| Crystal | Space group | Case | Method | Remark | E_vac − EF [eV] |
|---|---|---|---|---|---|
| Al | - | (10-11)-oriented film, thickness ~11 Å, Cu replacing the outermost Al atoms | optB86b-vdW | - | 4.45 |
| Pd2Au3In8 | Cmmm | (100) surface, 9.2 Å film | WC | - | 4.14 |
| NbMo2Se6 | - | V_Se[0] (next to 1 Mo and 2 Nb) in a sheet, 27-atom host supercell | r2SCAN | doubtful | 5.49 |
| AlTiSiN | P63mc | (10-10) surface, 7.4 Å film | SOGGA | doubtful: a label or description may not fit the structure that was computed | 3.77 |
| MnPdTe4 | - | (010)-oriented film, ~8 Å slab cut parallel to {11-20} of the hexagonal parent structure, with Cd occupying the outermost Mn sites | r2SCAN | - | 4.50 |
| BiIn3Te6 | P2_1/m | free-standing 2D crystal, 1-layer | rVV10 | - | 4.57 |
| Zr3Mn2Au (110) | P4/mmm | thickness t = 6.7 Å | PBEsol | - | 4.08 |
| Au2Cu8Ge | C2/m | (100) surface, 12.6 Å film | r²SCAN+SOC | - | 4.87 |
| LaIrAl | - | (010)-oriented film, thickness: approx. 8 Å, indexing: ordered cell, substitution: Sb for outermost Al | r2SCAN | - | 3.36 |
| Sc6Se5S (010) | C2/m | thickness t = 11.4 Å | r²SCAN+D3(BJ) | - | 2.98 |
| NbV4Mn5 (110) | P4/mmm | thickness t = 6.1 Å | r2SCAN | doubtful | 4.56 |
| Hf2Si (10-10) | P-62m | thickness t = 18.8 Å | v2-sregTM | - | 3.98 |
| In2GaTe2Se (100) | I4mm | thickness t = 4.2 Å | r2SCAN | - | 4.96 |
| β-WB (100) | - | thickness t = 4.7 Å | r²SCAN+rVV10 | - | 4.71 |
| Au3SnBi3 | - | (10-11)-oriented film, thickness: approx. 14 Å, indexing: ordered cell, substitution: Sb for outermost Bi | r2SCAN | - | 4.48 |
| La5IrGa2 (010) | Pbam | thickness t = 18.1 Å | HSE12s | - | 2.70 |
| NbNi2Al (110) | P4/mmm | thickness t = 9.8 Å | optB88-vdW | - | 4.23 |
| TaSiP | - | (100)-oriented film, thickness: approx. 8 Å, indexing: ordered cell, substitution: W for outermost Ta | r2SCAN | - | 4.85 |
| TiCoGeSi (100) | Pmn2_1 | thickness t = 7.6 Å | r2SCAN | - | 4.54 |
| Hf3Zn2In | - | (101) film, about 12 Å thick ({301} on the underlying tetragonal axes), with Cu for the outermost Zn | AM05 | - | 3.70 |
| AlB2-type GdB2 (11-20) | - | thickness t = 8.2 Å | HSE06 | - | 2.84 |
| GdCrO4 | I41/amd | (110) surface, 5.1 Å film | PBEsol+SOC | - | 4.78 |
| La2AgSi | - | (010)-oriented film, thickness: approx. 9 Å, indexing: ordered cell, substitution: Au for outermost Ag | vdW-DF3-opt1 | - | 3.13 |
| YCu3P2 (11-20) | P-3m1 | thickness t = 7.9 Å | r²SCAN+rVV10 | - | 3.77 |